| Formula | System | Theory | Result |
|---|---|---|---|
| RuAl (CsCl structure) Σ3 (112)[1-10] STGB containing Zn substituted for Al | GB solute coverage = 2.29 atoms nm⁻² | r2SCAN meta-GGA | shortest Zn-Ru distance 2.57 Å; shortest Zn-Al distance 2.62 Å; Bader charge of the Zn solute 0.17 e; expansion normal to the boundary, relative to the clean one -0.01 Å |
| Zn guest atoms at the symmetric (10-13)[1-210] tilt boundary of hcp Ru | substituted for Ru, areal solute concentration 2.25 atoms/nm² | r2SCAN meta-GGA | shortest Zn-Ru distance 2.51 Å; Bader charge of the Zn solute 0.30 e; expansion normal to the boundary, relative to the clean one 0.00 Å |